DFT results

rhombohedral Ce4Pa3UN8 (No. 166) / r²SCAN / cell volume per atom: 15.7 A^3/atom
rhombohedral Ba2Pd17 (No. 166) / r²SCAN / cell volume per atom: 17.6 A^3/atom